crystal & space group & case & functional & calculated lowest direct bandgap [eV] \\
\hline
tetragonal SnHfO4 & P4/mmm, No. 123 & - & GW (G₀W₀@PBE) & 2.055 \\
tetragonal Sc2LaS4I & P4/mmm, No. 123 & uniaxial [100] strain of -2% & HSE03 & 1.328 \\
orthorhombic TaRbO3 & Amm2, No. 38 & in the KTaO3 lattice & HSE & 4.018 \\
monoclinic GeSi5N8 & Pm, No. 6 & - & GLLB-SC & 6.465 \\